Calculated properties

compound  case  theory  remark  result
otherwise clean Si(001)-(2×1) surface  reaction SiH2Cl* → SiHCl* + H* (decomposition of an adsorbed fragment; the group's H moves to a surface Si atom that is three or more bonds from its site, and its Si atom bonds to a surface Si atom that is two bonds from its site) at the two atoms of one dimer (Si-SiH2Cl and Ge-Cl), A = 2.36 nm² per surface cell  transition-state theory on RPBE//r2SCAN+rVV10  r2SCAN+rVV10 missed its lab check on barriers; a bare dimer is flat rather than buckled in some state; a spin crossing wasn't calculated; its electronic state is in doubt  log10 k (k in s⁻¹) at 400 °C 4.9; log10 k (k in s⁻¹) at 600 °C 6.8; log10 k (k in s⁻¹) at 800 °C 7.9; log10 k (k in s⁻¹) at 1000 °C 8.7
H-capped Si(111) surface, one H per top-layer Si atom  reaction Si-H* + HfCl4 → Si-HfCl3* + HCl (ligand exchange on a hydrogen-ended surface), A = 1.15 nm² per surface cell  transition-state theory on HSE06-D3(BJ)//r2SCAN+rVV10  not checked against measurements  lg(k/s⁻¹), adsorbed state → TS, at 300 °C -4.2; lg(k/s⁻¹), adsorbed state → TS, at 400 °C -1.7
OH-terminated α-cristobalite SiO2(101), 4.9 single SiOH/nm²  reaction O-WF5* + H2O2 → O-WF4(OOH)* + HF (co-reactant's ligand exchange; following O-H* + WF6 → O-WF5* + HF; the grafted W is bonded to one O of the surface), A = 1.63 nm² per surface cell  transition-state theory on ωB97M-V//r2SCAN+rVV10  r2SCAN+rVV10 missed its lab check on barriers; a lower path may exist; the products lie above the transition state  lg(k/s⁻¹), adsorbed state → TS, at 300 °C 2.6; lg(k/s⁻¹), adsorbed state → TS, at 400 °C 3.8